Computed values

ωB97X-D3(BJ) predicts that gaseous C2N2⁺ (doublet, cation of: cyanogen) has a Hirshfeld (stockholder) charge of each N atom of 0.19 e, a Hirshfeld (stockholder) charge of each C atom of 0.31 e, a Hirshfeld atomic spin population of each N of 0.44 and a Hirshfeld atomic spin population of each C of 0.06.